First-principles data

We ran r2SCAN on CaIrF$_6$ (R$\bar{3}$, no. 148) (remark: the magnetic order is undecided) and found that its largest atomic moment is 0.52 μB, its magnetisation is 0.10 T and its lead of parallel spins over the best other order is 0.0 meV per magnetic atom.
We ran r2SCAN on a neutral O-site vacancy in NaHgAsO$_4$ (Cmcm, no. 63) and found that its change of the net moment by a vacancy is 0.00 μB.
When the (10-11) surface of Bi3OTe3 (P63/m) is calculated with r²SCAN+rVV10, the work function is 3.86 eV.
When AgHg$_2$InS$_4$ (Cm, no. 8) is calculated with r²SCAN+rVV10, the net moment is 0.00 μB per atom.
When Sc$_3$AgS (Pnma, no. 62) is calculated with r2SCAN, the calculated band gap is 0.00 eV.
When Ti$_5$Pd (Cmmm, no. 65) is calculated with r²SCAN+rVV10, the density is 5.82 g/cm³, the energy above competing phases is 50 meV/atom, the cohesive energy is 5.02 eV/atom and the states at Fermi level is 0.93 per eV per atom.
When InGaO3 (β-Ga2O3 type, C2/m) is measured, the band gap is 3.3 eV (approximate). When InGaO$_3$ II is calculated with r2SCAN, the calculated band gap is 2.22 eV.
When Cu8Ga (I4/mmm) is calculated with r²SCAN+rVV10, the volume is 11.6 Å³ per atom.
We ran r2SCAN on Ti4CN (P21/c) and found that its energy of formation is -1.11 eV per atom.
When Ba2La3Si7 (P-62m) is calculated with r2SCAN, the shear modulus is 32 GPa and the Young's modulus is 81 GPa.
We ran r2SCAN on Lu$_{17}$Al$_6$TcO$_{36}$ (P1, no. 1) (remark: the magnetic order is undecided) and found that its net moment is 0.03 μB per atom.
When monoclinic molybdenum dioxide is calculated with r2SCAN, the bulk modulus is 279 GPa.
We ran r2SCAN on ordered Cu$_2$Cd$_{0.5}$Zn$_{0.5}$SnS$_4$ (001) (P$\bar{4}$2m, no. 111) and found that its surface energy is 0.37 J/m².
We ran a learned potential, on slabs that it relaxed and DFT didn't on NaGdCoWO$_6$ (P2$_1$, no. 4) and found that its mean surface energy of the equilibrium shape, from slabs that a learned potential relaxed and DFT didn't is 1.19 J/m², its share of the equilibrium shape on its main form of face, from slabs that a learned potential relaxed and DFT didn't is 29 %, its flatness of the equilibrium shape, from slabs that a learned potential relaxed and DFT didn't is 1.36, its elongation of the equilibrium shape, from slabs that a learned potential relaxed and DFT didn't is 1.1 and its sphericity of the equilibrium shape, from slabs that a learned potential relaxed and DFT didn't is 0.93.
We ran r2SCAN on ordered Sn$_{0.5}$Ge$_{0.5}$O$_2$ (P2$_1$/c, no. 14) and found that its net moment is 0.00 μB per atom.
We ran HSE06 on Sc$_3$RhO$_6$ (R$\bar{3}$, no. 148) and found that its volume is 11.5 Å³ per atom.
When BiScSe$_3$ (P2$_1$/m, no. 11) is calculated with r²SCAN+rVV10, the volume is 27.4 Å³ per atom.
We ran r²SCAN+rVV10 on LiScSb (110) (P4/nmm, no. 129) and found that its surface energy is 0.78 J/m².
When Rb$_3$TlO$_3$ (P2$_1$/c, no. 14) is calculated with r2SCAN, the bulk modulus is 34 GPa.
We ran r2SCAN on Ti$_4$NiC$_2$ (Cmcm, no. 63) and found that its density is 5.26 g/cm³, its energy above competing phases is 39 meV/atom, its cohesive energy is 6.23 eV/atom and its states at Fermi level is 0.48 per eV per atom.
We ran r2SCAN on KMo$_3$Te$_3$ (P6$_3$/m, no. 176) and found that its shear modulus is 19 GPa and its Young's modulus is 46 GPa.
We ran r²SCAN+U on Cs$_3$BaCu$_4$(SO$_4$)$_8$ (P1, no. 1) and found that its energy of formation is -1.59 eV per atom.
We ran r2SCAN on MnFeB$_2$ (Amm2, no. 38) and found that its energy of the cheapest swap of two unlike atoms is 0.12 eV.
We ran LDA on V$_8$GaC$_4$ (C2/m, no. 12) and found that its volume is 10.7 Å³ per atom.